DFT results

Q: What does DFT (PBEsol) give for AlPt [Pmma] (on the lattice of CoPt)?
A: The density of states within about 0.4 eV of the Fermi level is 0.262 states/eV per atom and the highest zone-centre vibration of the computed cell is 387.9 cm⁻¹.

Task: estimate the rVV10 result for Hf2SnNbSe8 [P3m1].
Answer: density of states within about 0.4 eV of the Fermi level 0.264 states/eV per atom

Task: estimate the HSE06 hybrid DFT result for Cr3IrN [Pm-3m].
Answer: density of states within about 0.4 eV of the Fermi level 0.843 states/eV per atom

Q: What does MS-PBEl give for monoclinic yttrium hafnium zirconium arsenide Y4Hf3ZrAs4 [C2/m, No. 12]?
A: The density of states within about 0.4 eV of the Fermi level is 0.819 states/eV per atom.